| formula | symmetry | system | method | remark | result |
|---|---|---|---|---|---|
| HfO2 | - | knocked-on hafnium atom, monoclinic baddeleyite, a < b < c, β = 99°, bonded to 7 O, 192-atom supercell at 0 K, recoil along [-0.6 -0.44 1], 25° from pointing at a bonded neighbour, impact parameter 0.9 Å to the O atom 2.0 Å ahead, single trajectory at 17.2 eV recoil energy | HSE06 on r2SCAN geometries | not checked against measurements | energy stored in the relaxed damage 2.85 eV |
| 3C-SiC | F-43m | Zn on C's site, charge +1, 3 unpaired electrons | PBEsol (partly with r2SCAN force constants) + T-matrix | not checked against measurements; the defect's scattering is probably a little low; a charged defect's resonance can depend on the cell's size; leaves out scattering by the defect's spin or reorientation; from a small supercell, whose images affect the defect strongly | lowest resonant phonon-scattering frequency (sharp or broad, from the scattering phase shifts) 3.8 THz |
| one HCl molecule on free-standing graphene with a 16-atom hole (four rings, fused as in pyrene) whose 10 rim atoms are replaced by O | - | - | HSE06-D3(BJ) on r2SCAN+rVV10 geometries | r2SCAN+rVV10 missed its lab check on the few such cases measured | adsorption energy (in its physisorption well, negative if bound) -0.177 eV |
| initially bare Ge(100), with buckled dimers (p(2×2)), after adsorbing 7.8 Cl per nm² | - | reaction HCl(g) → Cl(surface) + 1/2 H2(g), 1.28 nm² cell | r2SCAN+rVV10 | this method missed its lab check on metals; a rebuilt layer, which a real surface needn't reach | mean reaction energy (from zero up to this coverage) -1.02 eV |
| loss of a (CH3)3CN ligand from adsorbed Mo((CH3)3CN)2Cl2 to give adsorbed Mo((CH3)3CN)Cl2 and adsorbed (CH3)3CN on Mo(110) carrying 24.0 B per nm² | - | lateral cell area: 1.75 nm² | harmonic transition-state theory on optB88-vdW//rev-vdW-DF2 | the same calculation in rev-vdW-DF2 missed its lab check on clean surfaces' barriers; the barrier may be far too high, as the path may not begin at the reactant's lowest pose; the search may have missed a lower arrangement of the layer; may be too fast, as any rise to the separated fragments isn't counted | log10 of the reaction probability per collision from the gas (300 °C) 0.0 |
| Si-I | - | defect pair of a substitutional Au impurity and a substitutional In impurity (Au_Si–In_Si), charge 0, spin 1, about C3v symmetry, nucleus: Si with 4 Si at 2.35 to 2.36 Å, 5.72 Å from the atom with the most spin, mean of 3 alike | DD-PBE0 on HSE06 geometries | the ground state is unsure; the isotropic part lacks core polarization | isotropic ²⁹Si hyperfine coupling a -5.36 MHz; axial ²⁹Si hyperfine coupling b (A∥ = a + 2b) -1.47 MHz |
| bond scission in SiF2I2* yielding SiFI2* + F* on Si-terminated HfSi(210) (axes chosen so that b < c < a) | - | - | optB88-vdW//rev-vdW-DF2 | not checked against measurements; an adsorbate has partly split | reaction energy (each species adsorbed separately) -0.91 eV |
| adsorbate-free AlN(10-10) | - | ordered monolayer of the phosphonic acid C11H23O3P (R-PO(OH)2 → RPO3H* + H*, R = undec-10-enyl, H* on a surface anion) | r2SCAN+rVV10 on rev-vdW-DF2 geometries | not checked against measurements; a small difference, which magnifies errors; at one density or more, protons moved, so the layer isn't quite the equation's product; at one density or more, the molecules pull a cation off the surface, and may etch it | reaction energy per added molecule (on going from 3.24 to 4.32 per nm², negative if favourable) -4.1 eV |
| amorphous SiO2 with 2.1 OSiMe3 and 2.1 OH groups per nm² | - | recoil ejection of Si(OH)2 from the surface, 17.43 eV recoil of Si(OH)2 as a whole along the outward surface normal, 2 Si-O bonds to the surface, Si 4.83 Å below the highest atom, 1.45 nm² cell, 0 K, single trajectory, departing fragment = kicked atoms plus any ligands still attached, minus any atoms that broke away | r2SCAN molecular dynamics | may be off, as the trajectory didn't conserve energy well; a learned potential made the glass | kinetic energy of the departing fragment along the normal (at 7.37 fs) 15.24 eV; kinetic energy of the departing fragment along the normal (at 14.98 fs) 11.71 eV; kinetic energy of the departing fragment along the normal (at 24.79 fs) 7.31 eV; kinetic energy of the departing fragment along the normal (at 35.83 fs) 4.84 eV; kinetic energy of the departing fragment along the normal (at 49.29 fs) 3.75 eV; kinetic energy of the departing fragment along the normal (at 65.87 fs) 2.23 eV |
| beta-Ga2O3 | No. 12 | defect pair of a Ca atom occupying a Ga lattice site and a Mg atom occupying a Ga lattice site (Ca_Ga–Mg_Ga), ground-state structure at each charge state q | DD-r2SCAN | not checked against measurements | lowest principal value of the elastic dipole (positive if it expands the crystal) (charge 0) 6.9 eV; middle principal value of the elastic dipole (positive if it expands the crystal) (charge 0) 22.3 eV; highest principal value of the elastic dipole (positive if it expands the crystal) (charge 0) 26.5 eV |
| gas-phase abstraction Cu(P(CH3)3)Cp + O → Cu(P(CH2)(CH3)2)Cp + OH | - | - | ωB97M-V//ωB97X-D3(BJ) | this method missed its lab check on activation energies; the saddle lies below the separated products | activation enthalpy at 298 K (from separated reactants, triplet path) -88.5 kJ/mol |
| wurtzite GaN | No. 186 | defect pair of a Ge atom occupying a Ga lattice site and a Mn atom occupying a Ga lattice site (Ge_Ga–Mn_Ga), net spin moment: 4 μB for charge +1, 5 μB for charge 0 | DD-r2SCAN + one-dimensional multiphonon theory with HSE06 coupling | from an extrapolated curve; such values missed their lab check badly, and real capture can be far faster | direct multiphonon capture cross-section at 300 K (hole capture at charge 0) 7e-18 cm² |